alpha-CuInSe2 (under biaxial strain of +2.4% in the (100) plane, other dimensions fixed) was studied in PBEsol, where its average nearest-neighbor distance ⟨dNN⟩ equals 2.494 Å, its shortest Cu–neighbor distance in the first coordination shell equals 2.441 Å and its longest Cu–X distance (X = first-shell neighbor) equals 2.442 Å. Within r2SCAN, Sn2GeGa5 in P3m1, no. 156 is found to have an E_form of 0.14 eV atom⁻¹. Within SevenNet-l3i5 (machine-learned potential), AuAg2Sn in P-6m2, no. 187 is found to have a lowest Γ-point phonon frequency excluding acoustic modes (imaginary reported as negative) of 52.98 cm-1. Within PBE+D3(BJ), Ti4S5SeTe2 in P3m1, no. 156 (at 2 GPa) is found to have a volume of 19.5 Å^3/atom. Within PBE, InGaSe2 in P4/mmm, no. 123 is found to have a bulk modulus B of 53 GPa. YSc2InN4 in I4/mmm, no. 139 (uniaxial strain ε = -2.4% along [110]) was studied in LDA (remark: doubtful), where its directionally averaged hole effective mass (harmonic mean) equals 0.431 m₀. SrMnPbBi in I4/mmm, no. 139 was studied in SCAN (remark: not the ground state), where its net magnetic moment μ equals 1.11 μB/atom. La2BiFeO6 in P-6m2, no. 187 was studied in TPSS, where its net magnetic moment μ equals 0.44 μB/atom.